Simulation summary

With r2SCAN with a full core hole, we obtain for an O atom (neighbours Zn at 1.89 Å (which has 4 O), In at 2.04 Å (6 O), In at 2.04 Å (5 O)) in amorphous phase of InGaZnO4 (3 K/ps quench) (quenched sample no. 1, free of defects, convolved with a 1 eV broadening function, energies calibrated on the observed peak of ZnO) (remark: such values missed their lab check; a learned potential made the glass) an O K-edge absorption onset at a cross section of 0.25 Mb of 531.66 eV, an O K-edge XAS centroid (528–548 eV) of 538.46 eV, an energy position of peak 1 of 4 in the O K-edge X-ray absorption near-edge structure of 533.5 eV, an O K-edge photoabsorption peak location (no. 2 of 4) of 536.8 eV, an energy of the 3rd of 4 absorption maxima at the oxygen K edge of 539.3 eV and an O K-edge XAS peak position (4th of 4 peaks) of 544.8 eV.